Calculated properties

At the r²SCAN level, the (101) facet of V-Zn compound V3Zn2 (No. 139) (outermost layer Zn, subsurface V) shows an E_surf of 2.27 J m-2. At the r2SCAN+rVV10 with HSE06 band edges level, interstitial lead (Pb_{i}) in PbIBr (No. 62) (under the most favorable growth conditions for the defect) (remark: further charges may be stable) shows a defect formation energy at the valence band maximum (q = +4) of -2.65 eV, a defect formation energy at the valence band maximum (q = +3) of -2.55 eV, a defect formation energy at the valence band maximum (q = +2) of -2.41 eV, a defect formation energy at the valence band maximum (q = +1) of -0.14 eV and a defect formation energy at the valence band maximum (q = 0) of 2.00 eV. According to r²SCAN, the interchange of one Ge atom and one Sn atom in iron tin germanide Fe3SnGe2 (No. 191) (charge: 0) has an E_f (close antisite pair) of 0.22 eV. According to DD-RSH-CAM, a missing oxygen atom (VO) in scheelite CaWO4 (remark: further charges may be stable) has an E(2+/+) - E_VBM of 3.35 eV, an E_CBM - E(2+/+) of 3.99 eV, an E(+/0) - E_VBM of 4.60 eV and an E_CBM - E(+/0) of 2.74 eV. At the r²SCAN level, the (011) facet of Ba-Ca-Mg compound BaCa14Mg (No. 38) (outermost layer BaCa3, subsurface 4 Ca) shows a WF of 2.67 eV. According to r²SCAN, the (110) surface of BaNb2O6 (C2221) (ending in NbO2 over BaNbO3, from the bulk band edges) has an EA of 4.71 eV. At the r2SCAN with HSE06 band edges level, nitrogen substituting for sulfur (NS) in magnesium mercury zinc sulfide Mg2HgZnS4 (No. 121) shows a number of unpaired electrons (q = +2) of 1, a number of unpaired electrons (q = +1) of 0.00 and a number of unpaired electrons (q = -1) of 0.00. At the r²SCAN level, the (10-11) surface of PdZrF6 (R-3) (ending in half a plane of Pd over F) shows a theoretical Eg,surf of 2.02 eV. At the r²SCAN level, a configurationally random alloy of Pd0.75Rh0.25Te (No. 194) shows a formation energy of -0.35 eV atom⁻¹. According to r²SCAN, a neutral Cd vacancy in B2 YCd (Pm-3m) (Cd-rich) has a defect formation enthalpy ΔHf of 1.78 eV. According to r2SCAN with HSE06 band edges, hydrogen in an interstitial position (H_{i}) in gallium aluminum oxide GaAl3O6 (No. 148) has an E(+/−) - E_VBM of 5.02 eV and an E_CBM - E(+/−) of 1.86 eV. According to HSE, a LaSb5O12(01-12) slab (No. 166) (outermost layer 2 O, subsurface LaSb, from the bulk band edges) has an EA of 2.75 eV. At the r2SCAN with HSE06 band edges level, Ir vacancy in BiIrSe (P213) (remark: further charges may be stable) shows a number of unpaired electrons (q = 0) of 1, a number of unpaired electrons (q = -1) of 2, a number of unpaired electrons (q = -2) of 1 and a number of unpaired electrons (q = -3) of 0.00. According to r2SCAN with HSE06 band edges, nitrogen substituting for sulfur (NS) in magnesium zinc sulfide MgZnS2 (No. 115) has a number of unpaired electrons (q = +3) of 2, a number of unpaired electrons (q = +1) of 0.00, a number of unpaired electrons (q = 0) of 1 and a number of unpaired electrons (q = -1) of 0.00. At the r2SCAN+rVV10 level, a CdIn2SiAs4(001) slab (No. 121) (outermost layer half a plane of In, subsurface 2 As) shows an E_surf of 0.89 J m-2. According to r2SCAN+rVV10, an AgPb4O4Cl(110) slab (No. 85) (outermost layer Pb, subsurface O, from the bulk band edges) has an IP of 4.91 eV.